r²SCAN predicts that NbGa7Sb8 in F-43m has a bulk modulus B_0 of 53 GPa.
r²SCAN gives Li2Ba2Sr2Sc2HfO8Te2 in I4/mmm a bulk modulus B_0 of 86 GPa.
r²SCAN gives Zr5In7Ga5Sn3 in I4/m a bulk modulus B_0 of 89 GPa.
r²SCAN predicts that TiTa3Si2 in Cmmm has a bulk modulus B_0 of 208 GPa.
PBEsol predicts that Li4CaW3O12 in P2/c has a bulk modulus B_0 of 75 GPa.
r²SCAN predicts that CdBeS2 in Pna21 has a bulk modulus B_0 of 76 GPa.
r²SCAN gives Re3C2 in P63/mmc a bulk modulus B_0 of 429 GPa.
r2SCAN+rVV10 gives mitrofanovite Pt3Te4 a bulk modulus B_0 of 65 GPa.
r²SCAN predicts that α′-NaV2O5 has a bulk modulus B_0 of 59 GPa.
r2SCAN+rVV10 gives Cu3AsTe4 in I-42m a bulk modulus B_0 of 60 GPa.
PBEsol gives Sr8Cu4(NO4)(AsO4)7 in Pm a bulk modulus B_0 of 62 GPa.
r2SCAN+U predicts that Ti2RuO6 in P42/mnm has a bulk modulus B_0 of 244 GPa.
r²SCAN predicts that Hf2Ta5W2N10 in Pmm2 has a bulk modulus B_0 of 264 GPa.
r2SCAN+rVV10 gives Hf4Nb4TlSi8Sb4Te4 in Cmmm a bulk modulus B_0 of 69 GPa.
r²SCAN predicts that AgTa4S8 in P63mc has a bulk modulus B_0 of 54 GPa.
r²SCAN gives Nb2TcB2 in P4/mbm a bulk modulus B_0 of 286 GPa.